{"compound": "orthorhombic Pd4Ni2Pt3", "space_group": "Fmm2", "method": "DFT (r2SCAN)", "D(E) averaged from about 0.4 eV below to about 0.4 eV above EF [states/eV per atom]": 1.124, "spin polarisation near the Fermi level [%]": -46.63, "highest spin moment of any atom [μB]": 1.117}